According to PBEsol, Mo randomly substituted for Si in trimolybdenum silicide [Pm-3n] (concentration 48% on the silicon sublattice, 12.0 per 100 sites overall) has a typical nearest-neighbour Si–Si separation of 4.23 Å, a typical separation of Si from its nearest Mo neighbour of 2.71 Å and a typical nearest-neighbour Mo–Mo separation of 2.45 Å.